Calculated properties

Ag2Cu3Se4 [P-43m], -1.6% biaxial strain in the (001) plane by DFT (LDA) -> cell volume per atom 20.9 Å³ per atom